Calculations on WPt2Ni (I-4m2) with N12 yield a theoretical band gap of 0.00 eV.
Calculations on SnSH2 (Cm) (on the lattice of GeSH2) with rev-vdW-DF2 yield a theoretical band gap of 1.79 eV.
With HSE06, we obtain for In3Al3P5Bi (Cm) a theoretical band gap of 1.07 eV.
With HSE06, we obtain for L12 MnNi3 (Pm-3m) (-1% uniaxial strain along [001]) a theoretical band gap of 0.00 eV. Measurements on unstrained MnNi3 (ordered fcc, Pm-3m) find a band gap of 0 eV (metallic, no gap).